DFT results

Crystal; Symmetry; Case; Functional; Remark; Specific surface energy [J m-2]; observed
Sr7Bi23O40; C2/m; (100) surface; r2SCAN+rVV10; -; 0.19; -
BaGa2O4; P21/m; (001) surface; r2SCAN; -; 0.68; -
LaMg5Ga2; Immm; (121) surface; r2SCAN; -; 0.86; -
Zr₅Te₆; P-3m1, #164; (20-21) surface; PBEsol; -; 0.88; -
V₂MnAg₂BaO₈; P-3, #147; (0001) surface; r2SCAN+U; -; 0.63; -
gupeiite (triiron silicide); -; (1 1 0) surface; r2SCAN; -; 2.13; -
Tb₄GeSi₃; Pmm2, #25; (0 0 1) surface; r2SCAN; -; 1.04; -
two-layer pseudowollastonite (monocalcium silicate); C2/c, #15; (1 1 -1) surface; r2SCAN; -; 0.93; -
Cu (copper); -; (1 0 0) surface; r2SCAN+rVV10; -; 2.06; surface energy = 1.7 J/m² (single crystal, (100) face, 300 K)
orthorhombic dibismuth triselenide; Pnma, #62; (3 0 1) surface; r2SCAN+rVV10; -; 0.32; -
hexagonal SnMn₃; -; (0001) surface; r2SCAN; -; 1.03; -
AlNbHf₂; P4/mmm, #123; (1 1 0) surface; r2SCAN; -; 2.00; -
BiSn₂Ga; R3m, #160; (10-14) surface; r2SCAN+rVV10; -; 0.68; -
ZrLa₂O₅; Pnma, #62; (0 0 1) surface; r2SCAN; -; 0.96; -
InNb₅C₂; Immm, #71; (1 0 3) surface; r2SCAN; -; 2.10; -
Pt₂Fe; I4/mmm, #139; (1 0 2) surface; r2SCAN; -; 1.96; -
CaH4P2O8; P-1; (1-21) surface; r2SCAN+rVV10; -; 0.56; -
AlZnAsS; R3m, #160; (11-20) surface; r2SCAN+rVV10; -; 0.79; -
ZrHo₂CaN₄; I-4m2, #119; (0 0 1) surface; r2SCAN; -; 1.15; -
CdBaSe₂; Pnma, #62; (2 1 2) surface; r2SCAN+rVV10; -; 0.59; -
Zr3Al2O; P4132; (111) surface; r2SCAN; -; 1.86; -
Sn₅Co₂La₄; C2/m, #12; (1 0 0) surface; r2SCAN; -; 0.84; -
V₃GeC₂; P6₃/mmc, #194; (10-12) surface; r2SCAN; -; 1.77; -
stannite-type copper zinc tin sulphide; -; (1 1 0) surface; r2SCAN; may be polar; 0.55; -
Bi2O2Se; I4/mmm; (001) surface; r2SCAN; perhaps lowered by a distortion; 0.43; -
HgAgTeF; Pmma, #51; (1 1 1) surface; r2SCAN; -; 0.11; -
ZnTi₂N; Cmcm, #63; (0 0 1) surface; r2SCAN; -; 1.80; -
Al₅Ag₃Ba; Cmcm, #63; (1 1 2) surface; r2SCAN; -; 0.94; -
Sn₄Rh₆Ac; P-6m2, #187; (10-10) surface; r2SCAN; -; 1.52; -
Al₂Pd₅Y; I4/mmm, #139; (1 1 4) surface; r2SCAN+rVV10; -; 1.84; -
Ba2SrTi2O7; I4/mmm; (001) surface; r2SCAN; -; 0.40; -
scheelite-type ScVO4; I41/a; (001) surface; r2SCAN; -; 0.70; -